Simulation summary

DLPNO-CCSD(T)/CBS//B3LYP-D4 plus ωB97M-V/SMD solvation run on the aqueous cleavage of the Si-Si bond of SiH2(OH)-SiF3 (a cluster model of silicon) by HF2⁻, 3 further explicit waters, etchant at 1 mol/L, associative path (remark: this method missed its lab check) finished: relative Gibbs energy of the pre-reactive complex (25 °C, separated reactants as zero) = 11.2 kJ/mol, ΔG_TS1 relative to the sum of the isolated reactants (Si–F bond making, T = 25 °C) = 28.4 kJ/mol, free energy of intermediate 1 (adduct) at 25 °C with respect to the separated reactants = 9.6 kJ/mol, Gibbs free energy ΔG at 25 °C of the second transition state, in which the Si–Si bond breaks, referenced to infinitely separated reactants = 24.8 kJ/mol, Gibbs energy of the 2nd intermediate with respect to the infinitely separated reactants at 25 °C (bond ruptured, new group attached to the centre) = 13.3 kJ/mol, TS3 free energy relative to the reactants at infinite separation (Si-F bond-forming step with H transfer, T = 25 °C) = 33.6 kJ/mol
LC-ωPBE-D3(BJ)/SMD//B3LYP-D4 run on aqueous cleavage of the Si-O bond of Si(C3H7)(OH)2-OSiH3 (a cluster model of a low-k film or a silane's monolayer) by acid hydrolysis with H3O⁺, with 3 extra explicit water molecules and 1 M etchant, via an associative route (remark: this method missed its lab check; probably too high, as the hydronium must stay beside the bond) finished: relative Gibbs energy of the pre-reactive complex (25 °C, separated reactants as zero) = 33.0 kJ/mol, G_rel of the intermediate (adduct, 25 °C, separated reactants as reference) = 91.1 kJ/mol, ΔG‡ of the second TS (Si–O scission with H transfer, 25 °C) measured from the separated reactants = 90.8 kJ/mol, ΔG(separated reactants → product complex) at 25 °C = 52.6 kJ/mol
r²SCAN-D4/SMD//B3LYP-D4 run on the aqueous cleavage of the In-N bond of InCl2(H2O)-NH2 (a cluster model of InN) by H3PO4, 3 further explicit waters, etchant at 1 mol/L, a path on which the metal first binds the new group (remark: this method missed its lab check; includes the metal's uptake of water; the metal may hold too few waters) finished: relative Gibbs energy of the pre-reactive complex (25 °C, separated reactants as zero) = -43.4 kJ/mol, ΔG_TS1 relative to the sum of the isolated reactants (In–O bond making, T = 25 °C) = -14.9 kJ/mol, intermediate free energy referenced to the free reactants (bond not yet broken, entering group other than water bonded to the metal, 25 °C) = -59.6 kJ/mol, Gibbs free energy of TS2 (In–N bond cleavage) relative to the separated reactants at 25 °C = 6.3 kJ/mol, ΔG(separated reactants → product complex) at 25 °C = -56.3 kJ/mol
ωB97M-V/C-PCM//B3LYP-D4 run on the aqueous oxidation of the Si-Si bond of SiH(SiH3)F-SiH3 (a cluster model of silicon) by peracetic acid, 3 further explicit waters, etchant at 1 mol/L, multistep oxidation (remark: this method missed its lab check) finished: relative Gibbs energy of the pre-reactive complex (25 °C, separated reactants as zero) = 23.3 kJ/mol, first transition-state Gibbs energy referenced to infinitely separated reactants (silicon–oxygen bond formation and 2 hydrogen transfers, 25 °C) = 51.2 kJ/mol, G_rel of the intermediate (adduct, 25 °C, separated reactants as reference) = 51.2 kJ/mol, Gibbs energy at 25 °C of the 2nd TS (forming bond Si–O, breaking bonds Si–Si and O–O, 2 hydrogen transfers) minus that of the separated reactants = 90.4 kJ/mol, ΔG(separated reactants → product complex) at 25 °C = -509.7 kJ/mol